Relaxed structures from a DFT study of interstitial O near the interface of amorphous HfO2 on amorphous InGaZnO4

They can include metastable forms and reference structures, such as a clean host or a free molecule. Learned potentials proposed many of the starting structures, and made any amorphous part.

A periodic cell (Ga20Hf40In20O161Zn20), relaxed in r2SCAN:
261
Lattice="11 0 0 0 11 0 0 0 26.3517" pbc="T T T"
O 6.038 8.416 0.128
Zn 6.436 4.895 0.193
O 8.144 3.779 0.349
In 1.718 9.326 0.253
O 5.145 0.121 0.466
O 4.407 5.668 0.467
Ga 0.816 4.335 0.723
O 3.425 8.249 0.662
In 9.537 2.168 0.948
Zn 5.189 2.062 1.02
O 10.396 5.64 0.954
O 0.201 7.999 1.118
O 7.631 9.804 1.53
Zn 6.965 7.603 1.692
In 4.786 9.593 1.816
O 0.71 10.327 1.841
In 1.827 1.073 1.935
O 7.062 5.559 1.925
In 9.69 9.569 1.873
Zn 7.228 0.632 2.029
O 0.608 2.84 1.972
O 1.838 5.352 1.986
O 3.586 2.182 2.205
Ga 8.93 5.527 2.236
In 3.633 6.606 2.235
O 8.797 7.496 2.325
O 6.508 2.394 2.469
Ga 0.627 6.767 2.454
O 9.214 0.881 2.663
O 9.161 3.748 2.832
O 5.31 7.809 2.83
O 3.157 10.469 2.826
Zn 2.92 3.804 2.928
Zn 6.185 4.204 3.07
O 1.965 7.838 3.112
O 5.812 10.858 3.386
O 4.46 4.895 3.511
Ga 1.576 9.621 3.585
Zn 4.218 0.966 3.701
O 10.462 5.996 3.685
In 0.053 3.905 3.841
Zn 8.097 2.451 3.892
O 10.348 9.332 3.942
O 1.204 0.642 4.1
In 9.139 7.633 4.544
In 10.176 0.418 4.612
O 1.955 4.014 4.612
O 7.652 6.073 4.648
In 5.783 7.243 4.796
Ga 6.816 10.428 4.832
O 3.657 6.853 4.969
O 7.303 8.713 4.98
O 6.726 3.341 5.058
O 8.144 0.737 5.232
O 10.226 2.629 5.243
O 3.722 1.744 5.392
O 2.042 9.454 5.445
In 3.612 4.843 5.579
Ga 7.236 4.863 5.954
In 2.003 0.65 6.093
Zn 5.395 2.2 6.087
Ga 2.984 8.042 6.144
O 5.96 0.126 6.331
O 5.597 5.63 6.363
O 9.913 7.558 6.513
O 10.947 10.771 6.511
O 4.754 8.5 6.716
Zn 0.383 8.832 6.791
Ga 10.634 3.078 6.976
Ga 7.718 1.007 7.097
O 8.331 4.919 7.436
O 1.825 7.467 7.436
O 0.065 4.797 7.451
Ga 4.866 10.175 7.472
O 0.993 1.94 7.637
O 3.251 4.501 7.602
Ga 9.753 6.13 7.608
O 6.449 2.28 7.712
O 3.126 10.741 7.709
O 9.179 2.191 7.786
Zn 5.528 6.997 7.753
Zn 1.73 5.641 8.12
O 8.441 10.621 8.075
In 10.386 0.418 8.454
O 7.185 7.286 8.693
In 7.792 3.482 8.942
O 0.581 9.564 8.853
O 5.733 10.428 9.049
Zn 2.024 2.289 9.182
Ga 4.189 4.542 9.275
O 4.498 6.449 9.278
In 7.548 9.207 9.261
Ga 2.368 10.008 9.259
Zn 5.493 1.404 9.449
O 10.252 6.7 9.351
O 3.932 2.682 9.564
O 6.088 4.484 10.027
O 3.633 8.911 10
O 2.392 5.403 10.13
Ga 10.886 8.361 10.088
O 2.157 0.474 10.3
O 7.17 1.965 10.283
O 10.089 0.951 10.424
O 9.018 3.98 10.598
In 6.325 6.6 10.562
Ga 3.145 7.15 10.555
O 9.257 9.06 10.611
Ga 9.63 5.703 10.792
O 1.338 2.762 10.964
O 1.386 7.911 11.079
O 6.475 8.778 11.092
Ga 4.909 9.849 11.102
O 5.064 0.674 11.322
In 8.303 0.644 11.359
Zn 0.648 0.613 11.566
In 3.391 1.839 11.585
O 8.177 6.443 11.626
Zn 6.755 3.335 11.711
Ga 1.703 4.416 11.655
O 10.997 5.221 11.916
O 4.542 6.75 11.894
O 3.494 3.915 12.155
In 9.865 3.222 12.44
In 8.569 8.447 12.557
O 0.272 9.943 12.555
O 4.213 9.408 12.776
O 7.928 2.162 12.886
Ga 4.466 5.224 12.891
Ga 1.051 8.322 12.965
O 8.049 10.498 13.023
O 10.773 1.549 13.201
O 6.19 4.526 13.15
O 2.639 1.003 13.328
O 2.008 6.682 13.441
O 10.381 7.484 13.367
Zn 5.503 8.24 13.468
O 1.169 3.912 13.593
Zn 7.762 5.789 13.717
O 7.204 7.618 13.846
O 9.383 4.594 13.982
Zn 10.275 10.707 13.951
Hf 0.216 5.72 14.128
Zn 3.277 10.312 14.152
Hf 1.428 2.115 14.46
Hf 7.42 0.958 14.612
O 4.259 5.506 14.721
O 1.846 8.846 14.732
O 5.654 2.248 15.053
Hf 2.988 7.123 15.26
O 4.706 8.207 15.312
Hf 5.674 4.225 15.393
O 8.967 10.864 15.378
O 0.674 0.305 15.508
O 8.431 2.344 15.704
O 7.345 5.194 15.681
O 6.088 10.819 15.712
O 2.881 2.61 15.837
O 1.647 5.644 15.823
O 0.087 2.785 15.922
O 10.196 6.004 15.914
O 3.348 10.723 16.054
Hf 9.195 4.25 16.189
Hf 4.526 1.252 16.508
Hf 10.002 1.143 16.557
Hf 1.31 9.724 16.703
Hf 5.846 9.025 16.757
O 7.523 8.033 16.902
O 2.408 7.84 17.129
O 10.812 8.245 17.118
O 5.382 4.264 17.329
Hf 0.607 6.399 17.442
Hf 1.77 3.339 17.471
O 10.893 4.325 17.646
O 10.485 10.586 17.806
O 5.101 7.387 17.898
O 5.854 1.453 18.02
O 8.313 4.591 17.955
Hf 6.753 6.085 18.129
Hf 9.042 8.735 18.112
O 9.329 1.964 18.277
O 3.475 2.262 18.251
O 2.253 10.243 18.342
O 2.123 5.126 18.549
O 5.108 9.905 18.508
O 7.96 10.382 18.535
O 1.032 1.96 18.643
Hf 3.556 8.48 18.999
Hf 5.219 3.199 19.139
O 8.128 7.164 19.172
Hf 9.832 3.761 19.292
O 10.604 6.113 19.313
Hf 9.672 0.4 19.618
Hf 6.315 0.237 19.725
Hf 2.568 0.822 19.66
O 5.866 5.269 19.697
O 1.676 7.752 19.676
O 9.979 8.904 19.962
O 6.851 2.484 20.136
O 4.564 1.257 20.358
Hf 1.397 5.744 20.37
O 8.647 4.768 20.532
O 0.517 0.145 20.597
O 4.278 7.578 20.644
O 3.009 9.908 20.6
O 9.714 2.171 20.716
O 0.43 4.015 20.716
O 4.171 3.82 20.777
O 8.113 0.14 20.901
Hf 9.271 6.693 20.891
Hf 0.802 9.101 21.019
O 2.275 1.975 21.358
O 5.981 9.911 21.43
Hf 4.69 5.715 21.583
Hf 7.515 3.544 21.703
O 0.183 7.012 21.745
Hf 0.385 2.2 21.841
O 7.884 7.795 21.836
O 2.566 5.924 21.983
Hf 4.185 9.22 22.248
Hf 4.116 2.319 22.305
O 6.521 5.195 22.304
Hf 7.893 9.732 22.356
O 2.087 8.691 22.59
O 10.075 9.521 22.558
O 4.011 0.221 22.838
O 6.159 2.37 22.837
O 9.001 5.668 22.823
O 5.067 7.377 23.092
O 8.751 2.878 23.15
O 4.156 4.268 23.194
O 0.597 0.806 23.438
Hf 1.56 6.966 23.44
O 0.458 3.397 23.472
Hf 7.276 6.696 23.591
O 8.516 0.107 23.947
O 7.258 8.743 24.105
Hf 9.794 4.436 24.22
O 3.244 2.131 24.291
Hf 7.355 1.84 24.446
Hf 10.406 10.392 24.354
O 6.1 0.236 24.54
O 3.947 9.262 24.509
O 0.141 6.02 24.601
O 2.958 6.316 24.72
Hf 4.098 0.238 24.873
O 5.919 5.87 24.919
O 0.62 8.636 24.875
Hf 1.166 2.053 25.004
Hf 3.927 4.31 25.149
O 8.537 6.365 25.234
O 8.165 3.608 25.265
Hf 4.585 7.418 25.305
O 5.481 3.11 25.779
Hf 7.266 9.99 25.79
O 10.754 0.814 25.896
O 10.683 3.373 25.871
Hf 10.168 7.274 25.86
O 9.293 9.25 25.88
O 2.201 3.667 26.019
O 2.345 0.388 26.096
O 7.863 1.047 26.348

A periodic cell (Ga20Hf40In20O161Zn20), relaxed in r2SCAN:
261
Lattice="11 0 0 0 11 0 0 0 26.3517" pbc="T T T"
O 7.886 1.089 0.036
O 6.021 8.452 0.037
In 1.712 9.365 0.201
O 4.352 5.758 0.42
O 5.169 0.147 0.463
Ga 0.822 4.315 0.718
O 3.421 8.315 0.654
O 10.387 5.642 0.776
In 9.647 1.996 0.864
Zn 5.141 2.059 0.997
O 0.189 7.99 1.082
O 7.577 9.782 1.486
O 7.171 5.579 1.569
Zn 6.972 7.627 1.555
In 4.824 9.627 1.804
O 0.755 10.306 1.824
O 1.836 5.367 1.942
In 9.684 9.576 1.856
Zn 7.267 0.641 2
In 1.858 1.063 1.954
O 0.628 2.852 2.025
O 8.956 3.697 2.082
Ga 9 5.624 2.087
O 3.601 2.184 2.241
In 3.623 6.668 2.188
O 8.784 7.522 2.312
O 6.474 2.443 2.441
Ga 0.643 6.768 2.411
O 9.281 0.69 2.558
Zn 6.177 4.336 2.665
O 5.356 7.82 2.76
Zn 2.992 3.872 2.858
O 3.202 10.452 2.861
O 1.95 7.824 3.117
O 4.555 4.973 3.402
O 5.861 10.925 3.406
O 9.103 3.378 3.504
O 10.419 5.851 3.513
Ga 1.578 9.616 3.579
Zn 4.202 0.952 3.761
In 0.171 3.829 3.938
O 10.342 9.286 3.932
O 1.206 0.571 4.079
Zn 7.587 2.297 4.064
O 7.63 5.988 4.508
In 9.117 7.595 4.503
In 10.157 0.425 4.569
O 2.093 4.095 4.568
In 5.788 7.221 4.722
O 3.677 6.86 4.916
Ga 6.794 10.384 4.864
O 7.3 8.674 4.987
O 8.119 0.729 5.236
O 6.477 3.3 5.275
O 10.571 2.476 5.368
O 3.647 1.654 5.457
In 3.746 4.853 5.546
O 2.019 9.41 5.451
Ga 7.219 4.848 5.9
In 1.923 0.594 6.12
Ga 2.99 8.009 6.128
Zn 5.213 2.159 6.311
O 5.639 5.72 6.333
O 5.953 0.084 6.367
O 9.939 7.456 6.438
O 10.899 10.712 6.488
O 4.734 8.496 6.72
Zn 0.377 8.777 6.739
Ga 7.677 0.973 7.125
Ga 10.669 3.01 7.089
O 8.331 4.882 7.382
O 1.824 7.398 7.397
O 0.089 4.742 7.497
Ga 4.838 10.148 7.509
O 3.338 4.457 7.565
Ga 9.766 6.072 7.593
O 3.102 10.718 7.736
O 0.975 1.828 7.763
O 6.408 2.2 7.814
O 9.142 2.157 7.788
Zn 5.534 7.026 7.762
Zn 1.785 5.578 8.084
O 8.418 10.572 8.063
In 10.363 0.345 8.451
O 7.193 7.263 8.705
O 0.585 9.52 8.838
In 7.783 3.466 8.941
O 5.719 10.39 9.085
Zn 2.054 2.201 9.247
Ga 4.21 4.509 9.274
O 4.505 6.421 9.268
O 10.234 6.681 9.327
In 7.544 9.181 9.288
Ga 2.359 9.972 9.283
Zn 5.51 1.367 9.514
O 3.941 2.655 9.598
O 6.098 4.462 10.02
O 3.639 8.871 9.994
O 2.405 5.358 10.11
Ga 10.886 8.324 10.076
O 7.19 1.958 10.323
O 2.197 0.415 10.365
O 10.096 0.909 10.417
Ga 3.147 7.113 10.542
O 9.046 3.958 10.572
In 6.328 6.573 10.566
O 9.265 9.035 10.612
Ga 9.636 5.684 10.779
O 1.342 2.714 11.005
O 1.388 7.886 11.066
O 6.476 8.747 11.113
Ga 4.905 9.819 11.104
O 5.089 0.643 11.369
In 8.326 0.633 11.384
Zn 0.651 0.6 11.575
In 3.419 1.814 11.632
Ga 1.71 4.386 11.648
O 8.185 6.416 11.623
Zn 6.759 3.313 11.73
O 0.011 5.209 11.899
O 4.54 6.724 11.88
O 3.496 3.896 12.166
In 9.882 3.216 12.435
In 8.578 8.43 12.56
O 0.27 9.932 12.561
O 4.198 9.374 12.772
O 7.945 2.156 12.905
Ga 4.461 5.215 12.895
Ga 1.06 8.315 12.956
O 8.064 10.481 13.037
O 6.187 4.517 13.142
O 10.773 1.537 13.205
O 2.659 0.989 13.364
O 2.017 6.681 13.437
O 10.39 7.471 13.351
Zn 5.511 8.23 13.465
O 1.171 3.905 13.59
Zn 7.768 5.774 13.7
O 7.208 7.602 13.841
O 9.393 4.589 13.971
Zn 10.274 10.695 13.96
Hf 0.226 5.714 14.118
Zn 3.293 10.291 14.163
Hf 1.429 2.11 14.464
Hf 7.424 0.962 14.622
O 4.263 5.512 14.72
O 1.845 8.846 14.729
O 5.654 2.253 15.056
Hf 2.989 7.13 15.259
O 4.707 8.217 15.306
Hf 5.676 4.229 15.392
O 8.968 10.87 15.39
O 0.674 0.311 15.506
O 8.431 2.352 15.71
O 7.35 5.196 15.659
O 6.085 10.83 15.712
O 2.883 2.616 15.836
O 1.649 5.648 15.817
O 0.093 2.793 15.921
O 10.196 6.014 15.895
O 3.354 10.722 16.061
Hf 9.193 4.261 16.179
Hf 4.523 1.261 16.514
Hf 10.005 1.156 16.558
Hf 1.31 9.736 16.703
Hf 5.84 9.04 16.754
O 7.515 8.045 16.898
O 2.401 7.854 17.123
O 10.803 8.264 17.102
O 5.385 4.288 17.324
Hf 0.596 6.417 17.425
Hf 1.769 3.36 17.462
O 10.888 4.343 17.636
O 10.486 10.604 17.805
O 8.307 4.614 17.941
O 5.09 7.412 17.892
O 5.861 1.486 18.02
Hf 6.747 6.109 18.122
Hf 9.037 8.761 18.103
O 3.473 2.284 18.25
O 9.325 1.982 18.273
O 2.244 10.27 18.341
O 2.116 5.149 18.536
O 5.101 9.935 18.497
O 7.953 10.404 18.525
O 1.028 1.988 18.64
Hf 3.549 8.509 18.989
Hf 5.22 3.228 19.14
O 8.119 7.19 19.169
Hf 9.827 3.777 19.279
O 10.591 6.144 19.29
Hf 9.675 0.422 19.616
Hf 6.311 0.263 19.716
Hf 2.562 0.854 19.665
O 5.841 5.305 19.678
O 1.669 7.781 19.663
O 9.973 8.945 19.944
O 6.848 2.536 20.156
Hf 1.383 5.771 20.347
O 4.568 1.292 20.355
O 8.639 4.793 20.507
O 0.519 0.174 20.588
O 4.266 7.607 20.632
O 3.007 9.941 20.59
O 9.713 2.2 20.712
O 0.418 4.047 20.707
O 4.156 3.848 20.769
O 8.105 0.185 20.887
Hf 9.257 6.703 20.878
Hf 0.796 9.13 20.997
O 2.273 2.007 21.366
O 5.982 9.934 21.411
Hf 4.668 5.738 21.563
Hf 7.542 3.58 21.721
O 0.157 7.035 21.718
Hf 0.379 2.246 21.849
O 7.9 7.832 21.828
O 2.549 5.944 21.957
Hf 4.177 9.249 22.232
Hf 4.127 2.358 22.301
O 6.5 5.23 22.262
Hf 7.893 9.783 22.346
O 10.063 9.555 22.527
O 2.075 8.706 22.565
O 4.04 0.251 22.819
O 8.931 5.628 22.832
O 6.173 2.457 22.875
O 5.067 7.42 23.068
O 8.782 2.857 23.164
O 4.143 4.303 23.198
O 0.612 0.82 23.421
Hf 1.532 6.977 23.409
O 0.446 3.409 23.494
Hf 7.232 6.748 23.54
O 8.515 0.146 23.971
O 7.243 8.8 24.066
O 3.258 2.14 24.274
Hf 9.713 4.415 24.277
Hf 10.4 10.418 24.316
Hf 7.363 1.988 24.508
O 0.079 6.042 24.521
O 3.927 9.296 24.487
O 6.116 0.337 24.559
O 2.926 6.349 24.683
O 5.857 5.877 24.849
O 0.617 8.656 24.838
Hf 4.121 0.265 24.851
Hf 1.221 2.066 24.974
Hf 3.967 4.379 25.169
O 8.467 6.455 25.224
Hf 4.552 7.446 25.293
O 8.172 3.683 25.427
Hf 7.268 10.037 25.746
O 5.518 3.133 25.785
Hf 10.164 7.313 25.791
O 10.836 0.761 25.884
O 10.717 3.31 25.889
O 9.297 9.291 25.866
O 2.237 3.678 26.026
O 2.395 0.428 26.109
Zn 6.828 4.848 26.167

A periodic cell (Ga20Hf40In20O161Zn20), relaxed in r2SCAN:
261
Lattice="11 0 0 0 11 0 0 0 26.3517" pbc="T T T"
O 7.848 0.839 0.079
Zn 6.48 4.935 0.078
O 6.002 8.382 0.126
In 1.709 9.338 0.251
O 5.086 0.111 0.486
O 4.421 5.663 0.451
Ga 0.852 4.335 0.707
O 3.403 8.24 0.665
O 10.422 5.643 0.92
Zn 5.218 2.042 1.006
In 9.644 2.07 0.953
O 0.181 8.023 1.148
O 7.6 9.678 1.58
Zn 6.991 7.556 1.665
O 7.143 5.44 1.801
In 4.807 9.558 1.82
In 1.892 1.048 1.934
O 0.675 2.809 1.95
In 9.684 9.557 1.89
O 0.728 10.332 1.856
Zn 7.238 0.56 2.031
O 1.85 5.338 1.987
O 3.639 2.17 2.215
Ga 8.984 5.494 2.223
In 3.636 6.59 2.215
O 6.572 2.378 2.414
Ga 0.628 6.753 2.447
O 8.805 7.432 2.35
O 9.236 0.808 2.661
O 9.216 3.663 2.69
O 5.332 7.754 2.81
O 3.181 10.44 2.849
Zn 2.958 3.792 2.919
Zn 6.203 4.178 3.012
O 1.968 7.811 3.119
O 5.833 10.838 3.394
O 4.502 4.887 3.502
Ga 1.585 9.599 3.585
Zn 4.242 0.938 3.714
O 10.471 5.926 3.664
Zn 8.124 2.428 3.844
In 0.089 3.849 3.803
O 10.359 9.294 3.949
O 1.217 0.635 4.109
In 9.136 7.591 4.536
In 10.191 0.382 4.618
O 1.982 3.983 4.597
O 7.653 6.01 4.595
In 5.783 7.193 4.78
Ga 6.833 10.384 4.84
O 6.76 3.292 5.034
O 3.661 6.822 4.975
O 7.299 8.662 4.991
O 8.16 0.695 5.228
O 10.205 2.628 5.215
O 3.74 1.732 5.394
O 2.05 9.433 5.445
In 3.627 4.811 5.578
Ga 7.251 4.819 5.929
In 2.019 0.632 6.094
Zn 5.422 2.17 6.073
Ga 2.99 8.018 6.145
O 5.972 0.095 6.331
O 5.617 5.594 6.354
O 9.918 7.529 6.496
O 10.957 10.752 6.515
O 4.756 8.475 6.721
Zn 0.386 8.811 6.783
Ga 10.635 3.063 6.954
Ga 7.731 0.985 7.088
O 0.07 4.777 7.444
O 8.335 4.899 7.42
O 1.822 7.449 7.433
Ga 4.873 10.15 7.474
O 0.999 1.932 7.619
O 3.256 4.491 7.601
Ga 9.758 6.108 7.603
O 6.462 2.26 7.704
Zn 5.545 6.969 7.743
O 3.135 10.728 7.709
O 9.188 2.175 7.773
Zn 1.732 5.625 8.117
O 8.451 10.603 8.075
In 10.394 0.405 8.454
O 7.193 7.272 8.694
O 0.585 9.55 8.849
In 7.799 3.467 8.935
O 5.74 10.416 9.05
Zn 2.024 2.285 9.172
Ga 4.194 4.532 9.274
O 4.505 6.438 9.273
O 10.254 6.686 9.343
In 7.554 9.195 9.263
Ga 2.37 10 9.258
Zn 5.498 1.394 9.444
O 3.935 2.674 9.559
O 6.094 4.474 10.022
O 3.637 8.902 9.996
O 2.392 5.399 10.126
Ga 10.89 8.347 10.085
O 2.153 0.47 10.292
O 7.173 1.958 10.282
O 10.091 0.943 10.421
Ga 3.147 7.143 10.55
O 9.018 3.973 10.596
In 6.328 6.592 10.562
O 9.263 9.047 10.611
Ga 9.629 5.697 10.789
O 1.343 2.759 10.956
O 1.388 7.907 11.08
O 6.479 8.772 11.094
Ga 4.912 9.845 11.097
O 5.063 0.67 11.316
In 8.307 0.645 11.365
Zn 0.649 0.614 11.567
In 3.39 1.836 11.579
O 8.179 6.437 11.627
Zn 6.756 3.336 11.707
Ga 1.702 4.412 11.652
O 10.995 5.218 11.916
O 4.542 6.746 11.89
O 3.496 3.914 12.149
In 9.863 3.228 12.448
In 8.572 8.445 12.559
O 0.272 9.948 12.561
O 4.21 9.409 12.77
O 7.927 2.166 12.89
Ga 4.465 5.223 12.891
Ga 1.05 8.325 12.966
O 8.069 10.501 13.032
O 6.191 4.529 13.149
O 10.775 1.555 13.201
O 2.639 1.007 13.326
O 2.005 6.686 13.446
O 10.383 7.484 13.369
Zn 5.501 8.237 13.46
O 1.173 3.914 13.592
Zn 7.763 5.791 13.717
O 7.202 7.62 13.845
O 9.384 4.597 13.991
Zn 10.269 10.718 13.952
Hf 0.216 5.721 14.132
Zn 3.283 10.316 14.151
Hf 1.433 2.119 14.465
Hf 7.427 0.973 14.624
O 4.256 5.513 14.719
O 1.844 8.854 14.733
O 5.66 2.262 15.062
Hf 2.983 7.128 15.261
O 4.7 8.216 15.302
Hf 5.675 4.239 15.397
O 8.974 10.884 15.392
O 0.671 0.318 15.514
O 8.434 2.358 15.726
O 7.346 5.209 15.685
O 6.094 10.833 15.712
O 2.884 2.622 15.838
O 1.641 5.649 15.829
O 0.096 2.798 15.931
O 10.193 6.014 15.919
O 3.356 10.736 16.05
Hf 9.191 4.266 16.205
Hf 4.53 1.267 16.515
Hf 10.009 1.16 16.576
Hf 5.835 9.039 16.748
Hf 1.301 9.731 16.7
O 7.513 8.048 16.911
O 2.398 7.848 17.126
O 10.803 8.258 17.123
O 5.384 4.286 17.329
Hf 0.598 6.41 17.448
Hf 1.766 3.353 17.472
O 10.879 4.333 17.663
O 10.479 10.602 17.818
O 5.087 7.407 17.886
O 5.871 1.482 18.023
O 8.303 4.611 17.972
Hf 6.746 6.112 18.126
Hf 9.036 8.753 18.12
O 3.483 2.277 18.248
O 9.335 1.982 18.309
O 2.244 10.253 18.334
O 2.114 5.144 18.547
O 5.094 9.929 18.49
O 7.959 10.402 18.538
O 1.04 1.962 18.637
Hf 3.543 8.493 18.986
Hf 5.235 3.225 19.146
O 8.124 7.18 19.181
Hf 9.811 3.784 19.319
O 10.586 6.121 19.325
Hf 9.658 0.419 19.635
Hf 2.581 0.836 19.644
Hf 6.308 0.252 19.719
O 5.84 5.308 19.685
O 1.658 7.765 19.668
O 9.971 8.936 19.964
O 6.847 2.529 20.179
O 4.572 1.268 20.352
Hf 1.387 5.755 20.369
O 0.506 0.172 20.604
O 8.638 4.777 20.577
O 4.261 7.589 20.624
O 3 9.922 20.587
O 0.44 4.012 20.701
O 9.679 2.201 20.788
O 4.162 3.828 20.766
O 8.091 0.177 20.898
Hf 9.256 6.702 20.908
Hf 0.793 9.12 21.009
O 2.297 1.973 21.345
O 5.97 9.923 21.401
Hf 4.686 5.721 21.562
O 0.171 7.025 21.747
Hf 0.413 2.188 21.826
Hf 7.53 3.532 21.785
O 7.885 7.83 21.835
O 2.557 5.941 21.977
Hf 4.18 9.23 22.226
Hf 4.138 2.317 22.299
O 6.514 5.196 22.286
Hf 7.88 9.779 22.361
O 2.075 8.708 22.575
O 10.056 9.547 22.557
O 4.016 0.22 22.832
O 6.154 2.367 22.881
O 8.977 5.688 22.873
O 5.041 7.396 23.06
O 4.144 4.273 23.173
O 0.611 0.811 23.438
O 8.653 2.939 23.385
Hf 1.553 6.989 23.429
O 0.464 3.385 23.452
Hf 7.24 6.758 23.567
O 8.499 0.143 23.954
O 7.157 8.813 24.051
Hf 9.838 4.454 24.23
O 3.268 2.131 24.289
Hf 10.377 10.428 24.35
O 3.907 9.257 24.503
O 6.082 0.232 24.58
Hf 7.28 1.861 24.599
O 0.119 6.056 24.583
O 2.936 6.308 24.716
O 5.856 5.88 24.849
Hf 4.088 0.225 24.871
O 0.619 8.659 24.873
Hf 1.197 2.061 24.994
Hf 3.951 4.326 25.125
O 8.443 6.763 25.228
Hf 4.551 7.43 25.291
O 8.303 4.431 25.646
O 5.543 3.106 25.745
Hf 7.265 9.933 25.802
O 10.779 0.823 25.898
O 10.745 3.374 25.861
Hf 10.177 7.326 25.855
O 9.319 9.32 25.904
O 2.248 3.671 26.013
O 2.344 0.4 26.098
O 8.175 3.05 26.077
